Formula; Symmetry; System; Theory; Remark; Equilibrium activation energy of diffusion by Rh vacancies, from its most stable site (Rh-rich) [eV]; Equilibrium activation energy of diffusion by Rh vacancies, from its most stable site (Al-rich) [eV]
cubic rhodium aluminide (RhAl); Pm3̄m, cubic; Pd dissolved, rich limits from the elemental reference phases or the onset of spontaneous vacancy formation, neglecting secondary compound phases; r2SCAN; "this method missed its lab check; this route is in doubt"; 5.94; 3.40